Computed values

- As5Ga8PSb2 in Pmm2, orthorhombic, Ge_{As} (site 2 of 3), 1 in 10: HSE06 hybrid DFT (remark: doubtful: it includes the strain energy of another functional's geometry) substitution energy 1.6 eV
- Ag5CaF8 in I-4, tetragonal, Cu_{Ag} (4-fold site), 1 in 10: MACE-MPA-0 (machine-learned potential) (remark: doubtful) substitution energy -0.8 eV
- Cd3S5Se3Zn5 in Pm, monoclinic, I_{Se} (next to 3 Cd and 1 Zn), 1 in 6: r2SCAN meta-GGA substitution energy 2.0 eV
- CdSe4Zn3 in Cm, monoclinic, Al_{Zn} (site 1 of 3), 1 in 12: DFT-LDA (remark: doubtful: it includes the strain energy of another functional's geometry) substitution energy 0.6 eV
- Ru2Al3 in I4/mmm, Ga substituting for Ru, 1 in 18: OFR2 (remark: doubtful: it includes the strain energy of another functional's geometry) substitution energy 1.5 eV
- Bi3Y4 in I-43d, cubic, Cd_{Bi}, 1 in 12: optB88-vdW (remark: doubtful: it includes the strain energy of another functional's geometry) substitution energy 1.3 eV
- O7TaY3 in Cmcm, orthorhombic, La_{Y} (8-fold site), 1 in 12: HSE06 hybrid DFT substitution energy -0.1 eV
- S2SeTeW2 in P3m1, trigonal, Sb_{Te} (site 1 of 2), 1 in 8: rev-vdW-DF2 (remark: doubtful: it includes the strain energy of another functional's geometry) substitution energy 0.6 eV
- dicalcium stannate in Pbam, orthorhombic, Na_{Ca}, 1 in 8: r2SCAN+D3(BJ) substitution energy 5.2 eV
- Sr3WO6 in R-3, Ta substituting for W (site 1 of 2), 1 in 4: BLYP substitution energy -0.3 eV
- Ba2SrGa in P4/mmm, K substituting for Ba, 1 in 16: vdW-DF (remark: doubtful: it includes the strain energy of another functional's geometry) substitution energy 0.5 eV
- copper(II) metasilicate in Pmma, orthorhombic, C_{O} (2-fold site), 1 in 24: r2SCAN+rVV10 (remark: not the ground state) substitution energy 7.4 eV